First-principles data

F3Mg2NbO2 [P2/m, #10] was studied in r²SCAN, where its density ρ equals 4.36 g/cm^3, its formation energy ΔEcp relative to the most competing phases equals 11 meV per atom and its cohesion energy equals 5.62 eV atom⁻¹.

Within r2SCAN+rVV10, the (100) face of C2N4Si [Pn-3m, #224] (remark: may be polar) is found to have a surface energy σ of 1.32 J/m2.

Within r2SCAN, at 300 K with vibrations, Ge4Nd4PbSnZn12 [Pmm2, #25] is found to have a phonon-corrected volume V at 300 K from the r2SCAN meta-GGA of 19.95 Å³ per atom.

Ti2TaS6 [P-31m] was studied in linear response in r2SCAN, where its electron-phonon coupling constant λ equals 0.48.